{"compound": "yttrium niobate", "space_group": "P2/c", "method": "SevenNet-0+D3(BJ) (machine-learned potential)", "E_f [eV/atom]": -3.2}
{"compound": "CsKPdSi2", "space_group": "P-6m2", "method": "PBEsol", "E_f [eV/atom]": 0.0}
{"compound": "BaNiZn", "space_group": "P-6m2", "method": "PBEsol", "E_f [eV/atom]": -0.1}
{"compound": "Ge2STe2Se", "space_group": "Cm", "method": "LDA", "remark": "doubtful: it includes the strain energy of another functional's geometry", "E_f [eV/atom]": 0.0}
{"compound": "Y2SiC2N6", "space_group": "C2/m", "method": "r²SCAN", "E_f [eV/atom]": -0.8}
{"compound": "KInCl4", "space_group": "I41/a", "method": "PET-MAD-S 1.6 (machine-learned potential)", "E_f [eV/atom]": -1.7}
{"compound": "GaPtBa", "space_group": "P4/nmm", "method": "HSE06", "remark": "doubtful: it includes the strain energy of another functional's geometry", "E_f [eV/atom]": -0.8}
{"compound": "NbZrN2", "space_group": "Pmmn", "method": "rSCAN", "remark": "doubtful: it includes the strain energy of another functional's geometry", "E_f [eV/atom]": -1.5}
{"compound": "Cd3MgSeTe3", "space_group": "P3m1", "method": "r²SCAN", "E_f [eV/atom]": -0.7}
{"compound": "AgHg2InSe4", "space_group": "I-42m", "method": "r²SCAN", "E_f [eV/atom]": -0.4}
{"compound": "Zr3HfCN3", "space_group": "P3m1", "method": "WC", "remark": "doubtful: it includes the strain energy of another functional's geometry", "E_f [eV/atom]": -1.6}
{"compound": "Ga2AlNAs2", "space_group": "Cm", "method": "r²SCAN", "E_f [eV/atom]": -0.5}
{"compound": "NiAl", "space_group": "P3m1", "method": "rSCAN", "E_f [eV/atom]": -0.2, "experiment": "NiAl (Pm-3m): formation enthalpy -28.1 kcal/mol (298 K)"}
{"compound": "PoSe2", "space_group": "C2/m", "method": "HSE06+D3(BJ)", "E_f [eV/atom]": -0.1}
{"compound": "Mo6RhCu", "space_group": "Pm-3", "method": "r²SCAN", "remark": "doubtful: it includes the strain energy of another functional's geometry", "E_f [eV/atom]": 0.1}
{"compound": "NiRbPF6", "space_group": "P3", "method": "r²SCAN", "E_f [eV/atom]": -2.4}